r2SCAN gives K2CaS2O8 in No. 166 a DOS effective mass md* of the conduction band of 0.70 mₑ, a Nc at 300 K of 1.5e+19 cm^-3, an energy difference between the first and second conduction bands of 0.35 eV, a mh* of 7.1 mₑ, a hole DOS effective mass of 7.7 mₑ and a NV (300 K) of 5.4e+20 cm^-3.

r2SCAN predicts that kyawthuite (bismuth antimonate) has a DOS effective mass md* of the conduction band of 1.4 mₑ, a Nc at 300 K of 4.1e+19 cm^-3, an energy difference between the first and second conduction bands of 0.74 eV, a mh* of 2.5 mₑ, a hole DOS effective mass of 4.1 mₑ and a NV (300 K) of 2.1e+20 cm^-3.